DFT results

* silver in Fm-3m, #225, solute La atoms: r²SCAN (remark: this method missed its lab check on differences between solutes) equilibrium vacancy-mechanism diffusion activation energy Q, measured from its lowest-energy site 1.00 eV
* amorphous In-Ga-Zn oxide (In:Ga:Zn = 1:1:2), O atom (bonded to 2 In and 1 Zn; to 2 In and 2 Zn without the defect; 1.67 Å from the defect) at interstitial H (charge -1; as a hydroxyl; nearest metals Zn at 2.5 Å, Zn at 2.6 Å, Zn at 2.6 Å, Zn at 2.6 Å and In at 2.7 Å): LAK on r2SCAN geometries (remark: such values missed their lab check; a learned potential made the glass; it may ionize in a larger cell; metals trap two of the electrons, and in HSE06 such forms are almost never as stable as charge +1; includes a lasting rearrangement of the glass) ¹⁷O quadrupolar coupling constant C_Q 2.49 MHz